cubic gallium phosphide, H_i–O_P, charge +1, spin 1/2, about Cs symmetry, nucleus: P with 4 Ga at 2.35 to 2.36 Å, 5.82 Å from the atom with the most spin, mean of 2 alike by HSE06 (remark: this charge is never the stable one; the isotropic part lacks core polarization) → ³¹P Fermi contact hyperfine constant 36.2 MHz, ³¹P dipolar HFC A_dip (A∥ = A_iso + 2A_dip) 5.48 MHz